Computed values

formula  system  method  remark  result
β-phase Si₃N₄ (0001) surface with areal densities of 6.0 NH₂/nm² and 6.0 NH/nm²  band of the umbrella of CH3 bonded to N (4 modes per cell) at the reacting site after the step N-H* + HfCp(NMe2)3 → N-Hf(C5H5)(NMe2)2* + HNMe2, 1.5 nm² cell  GGA-PBEsol  not checked against measurements; the product may have lower forms  integrated IR absorption intensity per cell, polarised along the surface normal 1.2 km/mol
dimerized Si(100)-(2×1) slab with one Si–NH₂ and one Si–H bond per dimer (all Si–NH₂ on the same side of the row)  band of the Mo-Cl stretch of Cl bonded to Mo (mixed with the wag of NH2 bonded to Si; 2 modes per cell) at the reacting site after the step N-H* + MoO2Cl2 → N-MoO2Cl* + HCl, 1.2 nm² cell  GGA-PBEsol  not checked against measurements; the product may have lower forms  integrated IR absorption intensity per cell, polarised along the surface normal 23 km/mol
amorphous SiO₂ with 4.1 OH/nm²  band of the bend of OH bonded to Si (mixed with the motion of the slab's own bonds; Si-O stretch of OH bonded to Si; the 3rd highest in wavenumber of 4 such; one mode per cell) at the reacting site before the step O-H* + SiMe3(NMe2) → O-SiMe2(NMe2)* + CH4, 1.5 nm² cell  GGA-PBEsol  not checked against measurements; one small patch, and a learned potential made the glass; less sure, as it couples to atoms that were held; rough, from few k-points  infrared band strength per cell, summed over the two in-plane axes 190 km/mol
hydroxylated monoclinic HfO2(-111), with 2.3 terminal OH and 2.3 bridging OH per nm²  band of the O-H stretch of OH bonded to Hf (one mode per cell) at the reacting site before the step O-H* + Hf(OMe)4 → O-Hf(OMe)3* + MeOH, 1.3 nm² cell  rev-vdW-DF2  not checked against measurements  integrated IR absorption intensity per cell, polarised along the surface normal 12 km/mol
amorphous Al₂O₃ with 7.2 OH/nm²  band of the bend of OH bonded to two Al (the 3rd highest in wavenumber of 6 such; one mode per cell), 1.1 nm² cell  GGA-PBEsol  not checked against measurements; one small patch, and a learned potential made the glass  integrated IR absorption intensity per cell, polarised along the surface normal 11 km/mol
H-covered Ge(001)-2×1, with its top layer of Si  band of the Si-H stretch of SiH bonded to two Ge (one mode per cell) at the reacting site after the step H* + H* → H2(g) (with both atoms from the first of two neighbouring top atoms that aren't dimerised (SiH-H and SiH-H); each site atom also has an outer H), 2.6 nm² cell  rev-vdW-DF2  not checked against measurements; the product may have lower forms  integrated IR absorption intensity per cell, polarised along the surface normal 17 km/mol